Simulation summary

| compound | system | method | remark | result |
|---|---|---|---|---|
| a Ga vacancy with added 2 H near the interface of amorphous HfO2 on amorphous InGa3Zn2O8 | 3.0 Å into the amorphous InGa3Zn2O8 from interface 1 | HISS | one site in one model; a metastable level in HSE06; the passivant doesn't stay bonded at the defect; includes a wider rearrangement of the stack; an unsure charge correction; the same calculation in HSE06 missed its lab check | (+2/+1) charge transition level above the VBM of amorphous InGa₃Zn₂O₈ 2.68 eV |
| Ga vacancy with 2 added H near the amorphous Al₂O₃/amorphous InGa₃Zn₂O₈ interface | 2.2 Å deep in a-InGa₃Zn₂O₈, measured from interface 1 | r²SCAN | one site in one model; one charge is only metastable; the glass itself may hold the carrier; the same calculation in HSE06 missed its lab check | (0/-1) charge transition level above the VBM of amorphous InGa₃Zn₂O₈ -0.71 eV |